| Crystal | Space group | Theory | Result |
|---|---|---|---|
| ScZr2Al2 | #127 | r²SCAN | DOS(EF) 1.09 per eV per atom |
| Ba2AgAu6Ga | #166 | r²SCAN | average net Bader charge per Ba atom 1.42 e; average net Bader charge per Ag atom 0.02 e; average net Bader charge per Au atom -0.59 e; average net Bader charge per Ga atom 0.71 e |
| Mg4NiPt3 | #139 | r²SCAN | DOS(EF) 0.35 per eV per atom |
| Li2LaNpO6 | #148 | r²SCAN | mean Bader atomic volume of lithium 3.1 Å^3; mean Bader atomic volume of lanthanum 19.8 Å^3; mean Bader atomic volume of neptunium 13.1 Å^3; mean Bader atomic volume of oxygen 16.1 Å^3 |
| C8H6N2O2 | P-1 | r2SCAN+rVV10 | mean Bader atomic volume of carbon 9.5 Å^3; mean Bader atomic volume of hydrogen 4.5 Å^3; mean Bader atomic volume of oxygen 15.0 Å^3; mean Bader atomic volume of nitrogen 19.7 Å^3 |
| Ti2AsTe6 | #12 | r2SCAN+rVV10 | Im ε_inter at ħω = 3 eV 16; Im ε_inter at ħω = 5 eV 5.0 |
| Ti4Ir2Zn3 | #12 | r²SCAN | C_abs/V of a small sphere in water (400–700 nm) 13 μm²/μm³; C_abs/V of a small sphere in water (700–1350 nm) 4.6 μm²/μm³ |
| Li4TlBiO6 | #5 | r2SCAN shifted to the HSE06 gap | refractive index in the long-wavelength limit 2.04; optical dielectric constant 4.18; refractive index at 589 nm 2.12; birefringence in the long-wavelength limit 0.032; double refraction for 589 nm light 0.029; Abbe value 17 |